Simulation summary

* Bi3SbS6 [R3m]: PBE+D3(BJ) CBM effective mass 0.21 m₀
* GeC3O8 [C2]: AM05 CBM effective mass 0.88 m₀
* Ga5C3N [P6_3mc], using the Al5C3N cell parameters: PBEsol CBM effective mass 0.28 m₀
* titanium orthosilicate [Cmmm]: PBE CBM effective mass 0.83 m₀
* Al3B5N8 [Amm2], 6 GPa: r2SCAN+rVV10 (remark: doubtful) CBM effective mass 0.60 m₀
* hafnium titanate [P-4m2]: r2SCAN (remark: doubtful) CBM effective mass 1.11 m₀
* Ga3Al2As5 [Imm2]: PBE CBM effective mass 0.07 m₀
* Sc2InAlN4 [P4/mmm]: PBEsol CBM effective mass 0.27 m₀
* Bi2Te2ClI [P3m1]: PBE+D3(BJ) CBM effective mass 0.22 m₀
* CdZnS2 [P63mc], -2% biaxial strain in the (10-10) plane: GLLB-SC CBM effective mass 0.19 m₀
* Sn4S5Se3 [R3m], (0001) biaxial strain, ε = -0.8%: PBE CBM effective mass 0.31 m₀
* stannite CuZn2GaS4: PBEsol CBM effective mass 0.15 m₀
* MgZnSe2 [Cm], +1.2% uniaxial strain parallel to [001]: LDA CBM effective mass 0.13 m₀
* SnGeSi2O8 [Imm2], -1% biaxial strain in the (010) plane: BLYP CBM effective mass 0.34 m₀
* WMoO6 [Amm2], at 4.5 GPa: vdW-DF2 CBM effective mass 0.43 m₀
* LiNbO3-type zinc tin trioxide [R3c]: TPSS CBM effective mass 0.19 m₀
* InGa4P5 [Imm2], +3% uniaxial strain parallel to [100]: WC CBM effective mass 0.08 m₀
* SiCO4 [P6_3mc]: PBEsol CBM effective mass 0.63 m₀
* MgZnO2 [R3m], -2.25% biaxial strain in the (10-10) plane: AM05 CBM effective mass 0.25 m₀
* ZrCl4 [P2/c], at 1.5 GPa: PBE+D2 CBM effective mass 2.21 m₀
* InGa2N3 [Cm], (100) biaxial strain, ε = +2%: PBE CBM effective mass 0.05 m₀
* Al2PAs [R3m]: r2SCAN CBM effective mass 0.32 m₀
* NaLiTaVO6 [R3], (11-20) biaxial strain, ε = -1.2%: PBE (remark: doubtful) CBM effective mass 1.89 m₀
* Ge6SSe2Te3 [C2/m]: PBEsol (remark: doubtful: the gap is so narrow that the bands may be inverted) CBM effective mass 0.10 m₀
* GaAl4BN6 [P3m1]: PBEsol CBM effective mass 0.32 m₀
* GeZn2O3 [Cm]: r2SCAN+rVV10 CBM effective mass 0.49 m₀
* Sn3GeSi2N8 [Pm], 2 GPa: r2SCAN CBM effective mass 0.27 m₀
* Al6P2As3Sb [Cm], on the lattice of Ga6P2As3Sb: PBEsol CBM effective mass 0.32 m₀
* Li2In2SSe3 [C2]: PW91 CBM effective mass 0.23 m₀
* CaCdF4 [P4/mmm], (100) biaxial strain, ε = +0.8%: PBE CBM effective mass 0.52 m₀
* SrGeF2I2 [R-3m]: rev-vdW-DF2 (remark: doubtful) CBM effective mass 0.48 m₀
* Ga2AlAs3 [P3m1]: rSCAN CBM effective mass 0.08 m₀